Within PBEsol on HSE06 geometries, S on C's site next to Ti on Si's site in 4H-SiC (P63mc) (4H polytype, charge +1, spin 1/2, on the quasi-cubic site of C and the quasi-cubic site of Si, about Cs symmetry, nucleus: Si with 3 C at 1.84 to 1.85 Å and 1 S at 2.17 Å, 3.78 Å from the atom with the most spin, mean of 2 alike) (remark: not fully relaxed) is found to have a Voronoi atomic spin population ρ of 0.018 electrons.
Within HSE06 hybrid DFT, bismuth at the zirconium position (BiZr) in monoclinic zirconium dioxide (P21/c) (charge 0, spin 1/2, about C1 symmetry, nucleus: Bi with 7 O at 2.13 to 2.43 Å, part of the defect and with the most spin) (remark: this charge is never the stable one) is found to have a Voronoi atomic spin population ρ of 0.234 electrons, a local s-channel spin population (PAW-sphere projection) of 0.262 electrons, a p contribution to the site's PAW-sphere spin magnetisation of -0.015 electrons and a d-projected spin magnetization within the atom's PAW sphere of -0.002 electrons.
Zr on Y's site next to interstitial O in cubic Y2O3 (Ia-3) (charge 0, spin 1/2, on the Y site with 6 O at a mean 2.28 Å, about C1 symmetry, nucleus: Zr with 7 O at 2.12 to 2.25 Å, part of the defect, 2.12 Å from the atom with the most spin) was studied in DD-PBE0 on HSE06 geometries (remark: this charge is never the stable one), where its Voronoi atomic spin population ρ equals -0.017 electrons.
Arsenic at the indium position (AsIn) in indium(III) phosphide (charge +1, spin 1/2, about Td symmetry, nucleus: In with 4 P at 2.56 to 2.57 Å, 6.5 Å from the atom with the most spin, mean of 12 alike) was studied in DD-PBE0 on HSE06 geometries, where its Voronoi atomic spin population ρ equals 0.003 electrons.